{"formula": "rutile germanium oxide", "case": "-3.6% biaxial strain in the (001) plane", "xc": "rigid-ion Morse (force field)", "wavenumber of the lowest-lying optical phonon at the Brillouin zone centre (negative if imaginary) [cm⁻¹]": 214.8}
{"formula": "AlCu", "sg": "R3̄m, #166", "xc": "DFT-PBEsol", "bulk elastic modulus [GPa]": 120}
{"formula": "D022 vanadium trialuminide", "xc": "DFT-PBEsol", "near-Fermi-level density of states (DOS, window half-width ≈ 0.2 eV) [states/eV per atom]": 0.207, "Fermi-surface average of v_F [10⁵ m/s]": 2.167, "Voigt–Reuss–Hill shear modulus [GPa]": 105.4, "VRH Young's modulus [GPa]": 247.9, "c11 [GPa]": 237.5, "c12 [GPa]": 100.5}
{"formula": "ScAlN2", "sg": "P4/nmm", "case": "+0.8% biaxial strain in the (001) plane", "xc": "PET-OMat-S (machine-learned potential)", "strain energy per atom [meV/atom]": 1.480, "half-trace of the in-plane stress tensor (compression negative) [GPa]": 2.858}
{"formula": "NaLi₅S₃", "sg": "Imm2, #44", "xc": "PET-OMat-S (machine-learned potential)", "ΔE_f [eV per atom]": -1.28}
{"formula": "antifluorite lithium sulphide", "xc": "DFT-PBE", "bulk elastic modulus [GPa]": 41, "experiment": "bulk modulus = 52 GPa"}
{"formula": "ScInN₂", "sg": "P4/mmm, #123", "case": "-2% biaxial strain in the (001) plane", "xc": "WC", "calculated lowest direct band-gap energy E_dir [eV]": 1.012}
{"formula": "AlBP2", "sg": "R3m", "case": "-1% biaxial strain in the (11-20) plane", "xc": "DFT-PBE", "strain energy per atom [meV/atom]": 2.600, "half-trace of the in-plane stress tensor (compression negative) [GPa]": -2.592}
{"formula": "zinc-blende SiGe", "sg": "F-43m", "xc": "PET-OMAD-S (machine-learned potential)", "volume per atom [A^3/atom]": 21.2}
{"formula": "magnesium germanium nitride (MgGeN₂)", "sg": "R3̄m, #166", "case": "+3% biaxial strain in the (0001) plane", "xc": "PET-MAD-S 1.6+D3(BJ) (machine-learned potential)", "strain energy per atom [meV/atom]": 29.70, "half-trace of the in-plane stress tensor (compression negative) [GPa]": 16.02}
{"formula": "zincite (zinc(II) oxide)", "case": "+1.5% uniaxial strain along [0001]", "xc": "WC", "calculated E_gap [eV]": 0.87, "experiment": "unstrained ZnO (wurtzite, P63mc): band gap = 3.2 eV"}
{"formula": "CrB-type niobium monoboride", "sg": "Cmcm, #63", "xc": "DFT-PBEsol", "electron-phonon coupling constant λ": 0.231, "electronic mean free path ℓ at room temperature [nm]": 17.02}